| formula | method | remark | 0 K thermochemical threshold energy [eV] |
|---|---|---|---|
| gas-phase dissociative ionization e⁻ + GaMe2(NMe3) → GaMe2⁺ + NMe3 + 2 e⁻ | PBE0-D3(BJ)//ωB97X-D3(BJ) | not checked against measurements | 6.62 |